Calculated properties

Within optPBE-vdW, Fe$_{2}$CoPd$_{9}$ (No. 123) (under +6.75% shear between [001] and [100]) is found to have a magnetization M of 0.95 μB per atom.
rutile-type CuF$_{2}$ (No. 136) was studied in DFT-LDA (remark: not the ground state), where its magnetization M equals 0.00 μB per atom.
Within GGA-PBEsol, NpF$_{3}$ (No. 176) is found to have a magnetization M of 1.00 μB per atom.
Within HSE06 hybrid DFT, Ti$_{2}$Mn$_{2}$Ir$_{2}$GaSi (No. 21) (parallel magnetic moments) is found to have a magnetization M of 0.12 μB per atom.